First-principles data

Ta4WRu (P4/mmm)
functional: MACE-MPA-0 (machine-learned potential)
lowest optical phonon frequency at Γ (imaginary shown as negative): 69.99 cm^-1

Ge5 Pb1 Si2 (P3m1)
functional: PBEsol
remark: without LO-TO splitting
highest optical phonon frequency at Γ: 450 cm^-1

Ca1 Mg1 S1 Se1 (Amm2)
functional: HSE06
ΔE_f: -1.78 eV/atom

Cd4 S3 Se3 Zn2 (P3m1)
functional: PBEsol
ΔE_f: -0.62 eV/atom

Cd1 La3 Y2 (P4/mmm)
functional: PBEsol
theoretical E_gap: 0.00 eV

Ag2 In1 Zr1 (F-43m)
functional: rMS-RPBEl
average volume per atom: 19.5 Å3/atom

B1 C1 Co4 Sc2 Si2 (Amm2)
functional: PBEsol
ΔE_f: -0.65 eV/atom

FrAg4Br5 (Immm)
functional: PBEsol
theoretical density: 6.263 g/cm³
average nearest-neighbor distance ⟨d_NN⟩: 2.780 angstrom
unit cell dimension a: 4.070 angstrom
b-axis length: 6.652 angstrom
cell length c: 20.64 angstrom
average distance from the Ag site to its 6 nearest neighbors: 2.982 angstrom

Cr2 F2 O1 Sr2 Te2 (I4/mmm), under 12 GPa
functional: SCAN
magnetic moment: 0.89 Bohr magnetons per atom

Co4 La3 Lu1 Si4 (I4mm)
functional: r2SCAN
remark: doubtful: the cell and its end members may not have kept one structure
mixing energy relative to LaCoSi and LuCoSi in the P4/nmm structure: 21.66 meV per atom

NaBaSF (P4/nmm)
functional: N12
elastic modulus C33: 60.43 GPa
elastic modulus C44: 21.47 GPa
ν_VRH: 0.283
v_L (polycrystal): 4.195 km s⁻¹
isotropic aggregate V_S: 2.307 km s⁻¹
θ_D from the mean sound velocity: 273.1 K

Ti3Sn (Pm-3m), +0.5% uniaxial strain along [111]
functional: PBEsol
remark: doubtful
average Fermi velocity: 1.905 10⁵ m/s